Calculated properties

1. IrSi [#62], MnP-type phase, lattice parameters b < a < c, shear deformation in the (001)[010] system with relaxation of the other stresses: r2SCAN modulus of rigidity at low strain 133 GPa
2. 6-atom tungsten nucleus on the clean IrO2(110) surface, without surface reaction: PBEsol (remark: the same calculation in r2SCAN+rVV10 missed its lab check; may include a change of the surface itself; a larger cell may hold a lower, longer shape; rests on an intact structure that is metastable against reacting with the surface; the thin slab distorts) E(heaped or upright) − E(flat-lying) -0.65 eV
3. Ge-site-doped SiGe (F-43m) with 7.3×10²⁰ Be atoms per cm³ (3.12% of that sublattice), ordered alloy supercell, periodic charge-neutral doping, pristine r2SCAN lattice constants, SOC not included: LAK on r2SCAN geometries (remark: not checked against measurements) no. of itinerant holes per dopant atom 2
4. gaseous Fe(iPr-amd)2, name: bis(N,N'-diisopropylacetamidinato)iron: G0W0@ωB97X-D3(BJ)//ωB97X-D3(BJ) (remark: not checked against measurements) binding energy of occupied level 37 counted down from the HOMO, degenerate levels counted once 15.1 eV, binding energy of occupied level 38 counted down from the HOMO, degenerate levels counted once 15.8 eV, binding energy of occupied level 39 counted down from the HOMO, degenerate levels counted once 16.4 eV, binding energy of occupied level 40 counted down from the HOMO, degenerate levels counted once 17.1 eV, binding energy of occupied level 41 counted down from the HOMO, degenerate levels counted once 18.5 eV, binding energy of occupied level 42 counted down from the HOMO, degenerate levels counted once 19.8 eV
5. *BF3 → *BF2 + *F over Ir(100): harmonic transition-state theory on r2SCAN+rVV10//rev-vdW-DF2 (remark: the same calculation in rev-vdW-DF2 missed its lab check on barriers) log10 of the forward rate coefficient in s⁻¹ at 200 °C 5.5, log10 of the forward rate coefficient in s⁻¹ at 300 °C 6.5, log10 of the forward rate coefficient in s⁻¹ at 400 °C 7.3, common logarithm of the rate constant of the back reaction in s⁻¹ per site, at 300 °C and unit coverages 9.8, base-10 logarithm of the reactive sticking coefficient at 300 °C -5.5
6. Ga3AlP4 [#215], substitutional manganese impurity at the aluminum site, atomically ordered alloy, growth limit most favourable to defect formation, manganese and aluminum chemical potentials of -1.01 and -1.28 eV, respectively, measured from the elements: r2SCAN with HSE06 band edges (remark: not checked against measurements) energy of formation for net charge +2 with the electron chemical potential at the VBM 1.17 eV, energy of formation for net charge +1 with the electron chemical potential at the VBM 0.84 eV, energy of formation for net charge 0 with the electron chemical potential at the VBM 1.15 eV, energy of formation for net charge -1 with the electron chemical potential at the VBM 1.84 eV, energy of formation for net charge -2 with the electron chemical potential at the VBM 4.50 eV, formation energy for EF in the middle of the band gap 0.70 eV
7. Zr in place of one Ti atom 3.1 Å below the Si/Ti-terminated TiSi(210) surface, axes b < c < a: RPBE on rescaled rev-vdW-DF2 geometries (remark: the same calculation in rev-vdW-DF2 missed its lab check on pure metals) formation energy of substitutional Zr on the Ti site (referenced to the elemental solids) -0.16 eV, ΔE_seg (this site minus the equivalent site at 5.1 Å depth) -0.09 eV
8. amorphous In-Ga oxide (In:Ga = 1:5), Ga atom (bonded to 4 O at 1.78 to 1.86 Å), defect-free, quenched sample 3: LAK on r2SCAN geometries (remark: such values missed their lab check; a learned potential made the glass) C_Q(⁷¹Ga) -16.7 MHz